In2 Ti1 [Cmmm] | BEEF-vdW (remark: doubtful: it includes the strain energy of another functional's geometry) | energy of formation: -0.01 eV/atom
Hf3 S3 Se2 Te1 [Cm] | PET-OMAD-S (machine-learned potential) (remark: doubtful: it includes the strain energy of another functional's geometry) | energy of formation: -1.38 eV/atom
Fe3 Mn2 [C2/m], (100) surface, thickness t = 17.2 Å | GGA-PBEsol | density of states within about 0.2 eV of the Fermi level: 1.216 states/eV per atom | spin polarisation near the Fermi level: 42.51 %
Cu2 P2 U1 [P-3m1], (11-20) surface, thickness t = 7.7 Å | r²SCAN (remark: doubtful: it includes the strain energy of another functional's geometry) | surface energy: 1.45 J/m2
Mg4 Sr1 Zn1 [Pmma], neutral magnesium antisite on the strontium site, cell size N_atoms = 48 | r²SCAN | density of states within about 0.4 eV of the Fermi level: 0.443 states/eV per atom
Hf3Ir2Au3 [P-62m], neutral Ir vacancy, 24-atom cell, from the pure elements | GGA-PBEsol (remark: doubtful) | defect formation energy: 1.90 eV
Co3 Zn1 [R-3m], (11-20) surface, thickness t = 6.3 Å | HSE | work function: 4.28 eV
Ge4 Pd1 Pt3 Y2 [P-4m2], neutral germanium vacancy (site 3 of 3), supercell size: 30 atoms, reference: pure elements | rev-vdW-DF2 (remark: doubtful: it includes the strain energy of another functional's geometry) | defect formation energy: 1.64 eV
Co4 Rh4 W1 [Cm] | HSE | calculated band gap: 0.00 eV
Ge1 Ni3 Rh4 [I4/mmm], (100) surface, thickness t = 5.7 Å | vdW-DF-C09 (remark: doubtful: it includes the strain energy of another functional's geometry) | surface energy: 2.62 J/m2
As1 Cd1 Pb1 Sb1 [Cm] | PET-OMat-S (machine-learned potential) | bulk modulus: 34 GPa
Ba3 Ni1 O4 [R-3c] | AK13 | largest spin moment on one atom: 1.381 μB
Ag1 In2 Sn1 Sr1 [I4mm], (100) surface, thickness t = 6.9 Å | GGA-PBEsol | surface energy: 0.67 J/m2
Br1 Cu1 O2 [R-3m], (11-20) surface, thickness t = 7.9 Å | HSE | calculated band gap: 0.00 eV
Ir1 Pt1 Ti1 [P6_3/mmc], (11-20) surface, thickness t = 8.7 Å | GGA-PBEsol | calculated band gap: 0.00 eV
orthorhombic ZnSiN2, nitrogen-site sulfur (site 2 of 2), substituted fraction x = 1/16 | DFT-LDA (remark: doubtful: it includes the strain energy of another functional's geometry) | substitution energy: 4.11 eV